Simulation summary

We ran PBEsol ΔSCF on r2SCAN+rVV10 geometries on a surface Hf atom (bonded to 7 O, and to F of the adsorbate; 4.4 Å below the adsorbate-free surface's top heavy atom; one of 2 alike) beside reacted XeF2 (split into Xe (with no bond to the surface) and 2 × F (on Hf)) on amorphous HfO2 with 6.7 OH per nm² (coverage 0.84 per nm²) (remark: its lab check passed, but had no case like this; one small patch, and a learned potential made the glass; other products may be lower; less sure for a transition metal in a compound) and found that its Hf 4f7/2 relative binding energy (substrate line set to zero) is 0.04 eV.